Task: estimate the LDA result for the (001) facet of tetragonal Al₂CoRu₂ (I4/mmm) (slab thickness = 21.1 Å).
Answer: DOS near EF (about ±0.2 eV) 0.950 states/eV per atom, spin polarization near the Fermi level -17.74 %, largest on-site spin moment 1.735 Bohr magnetons, magnetocrystalline anisotropy energy (positive for an easy axis) 0.039 meV per atom, MAE per unit area of the film (positive for easy axis) 1.018 mJ/m² and orbital contribution to the magnetic moment of the most magnetic element 0.094 Bohr magnetons

Task: estimate the HSE06 result for the (100) facet of monoclinic SnK₂Br₄ (C2/m) (slab thickness = 18.6 Å).
Answer: calculated energy band gap 3.2 eV